Task: estimate the HSE06 result for β-TaON in P21/c (elements: electronegative).
Answer: energy of the cheapest swap of the two most electronegative elements 0.76 eV